Calculated properties

## L12-ordered CoNi₃
r2SCAN results
E_form: 0.02 eV/atom

## Se1 Te1 Y1 (Cmcm, orthorhombic)
r²SCAN+rVV10 results
E_form: -1.62 eV/atom

## Cr4 Cu1 Fe1 Se8 (F4̄3m, cubic)
r2SCAN results
E_form: -0.73 eV/atom

## Ag2HgGeSeS3 (Pmn21)
r2SCAN results
E_form: -0.28 eV/atom

## Ag1 Ga1 S1 Se1 (Cc, monoclinic)
r²SCAN+rVV10 results
E_form: -0.57 eV/atom

## N6 Y5 Zr1 (C2/m, monoclinic)
r2SCAN results
E_form: -1.98 eV/atom

## Cu1 Ge1 Se7 Y3 (P6₃, hexagonal)
r²SCAN+rVV10 results
E_form: -1.50 eV/atom

## luzonite-type In₀.₂₅Ga₀.₇₅As
r²SCAN+rVV10 results
E_form: -0.40 eV/atom

## CaCe2N3 (P63/mmc)
r2SCAN results
E_form: -1.54 eV/atom

## Ga1 Mg7 (Fm3̄m, cubic)
r2SCAN results
E_form: -0.01 eV/atom

## Ba3 Ca1 Ga3 (P6₃/mmc, hexagonal)
r2SCAN results
E_form: -0.41 eV/atom

## Ca4MnS5 (I-4)
r²SCAN+rVV10 results
E_form: -1.90 eV/atom

## As2S5 (P21/c)
r²SCAN+rVV10 results
E_form: -0.06 eV/atom
lab value: As2S5 (phase not stated): formation enthalpy -35 kcal/mol (298 K)

## La3 Pd4 Zn7 (C2/m, monoclinic)
r2SCAN results
E_form: -0.61 eV/atom

## dinitrogen monoxide (Pnma, orthorhombic)
r²SCAN+rVV10 results
E_form: 0.05 eV/atom

## double perovskite Ca₂InTaO₆
r²SCAN+rVV10 results
E_form: -3.04 eV/atom

## RbNa2AsO4 (I-42m)
r2SCAN results
E_form: -1.87 eV/atom

## chalcopyrite AISe (I4̄2d, tetragonal)
r2SCAN results
E_form: -0.54 eV/atom
lab value: formation enthalpy -241.8 kJ/mol

## alpha-cupric iodate
r²SCAN+U+rVV10 results
E_form: -0.49 eV/atom
lab value: Cu(IO3)2 (monoclinic): formation enthalpy -411 kJ/mol, or -0.473 eV/atom

## Ag1 Te2 Y1 (P4̄2₁m, tetragonal)
r²SCANh results
E_form: -1.16 eV/atom

## Fe1 Mo1 Ta6 (I4/mmm, tetragonal)
revTPSS results
E_form: -0.09 eV/atom

## Tm3Cu4Ge4 (Immm)
r2SCAN results
E_form: -0.69 eV/atom

## AgCuCdGeSe4 (I-4)
HSE06+D3 results
E_form: -0.38 eV/atom

## ordered BeTe₀.₅Se₀.₅ (P4̄m2, tetragonal)
r²SCAN+rVV10 results
E_form: -0.66 eV/atom